Computed values

According to LDA, RbMnSb (space group P4/nmm) has a total magnetic moment per atom of 0.00 μ_B/atom. According to r²SCAN, MgCd₂S₃ (space group P3m1, trigonal) has a hole conductivity effective mass (directional harmonic mean) of 0.474 m_0. According to SevenNet-l3i5 (machine-learned potential), Ti2FeAuCo2Al2 (space group P-4m2) (remark: not the ground state; doubtful: it relaxed to a cell whose proportions differ from the given one's by over 8%) has a G_VRH of 45.57 GPa, a Young's modulus (Voigt–Reuss–Hill average) of 123.8 GPa, a stiffness matrix element C11 of 220.2 GPa, a stiffness matrix element C12 of 91.92 GPa, a stiffness matrix element C13 of 128.0 GPa and a stiffness matrix element C33 of 179.6 GPa. According to LDA, YScCSe (space group P63mc) has a cell volume per atom of 17.2 Å³ per atom. At the r²SCAN level, Sr₂CaGa₂P₄ (space group P1, triclinic) (uniaxial ε_[100] = +1.5%, ε⊥ = 0) shows a conduction-band effective mass of 0.43 m_0. At the HSE06 level, Y₃RhPd₂Ga₃ (space group P-62m, hexagonal) (same cell size and shape as Sc₃RhPd₂Ga₃) shows a theoretical band gap Eg of 0.00 eV. According to PBEsol, PuS (space group P6₃/mmc, hexagonal) (B4-type starting model) has a total magnetic moment per atom of 2.93 μ_B/atom. According to PBEsol, Bi₃NbO₇ (space group C222₁, orthorhombic) (+0.8% (010) biaxial strain) has an energy difference ΔE with respect to the unstrained lattice of 1.063 meV atom⁻¹ and a direction-averaged in-plane stress σip (positive for tension) of 1.667 GPa.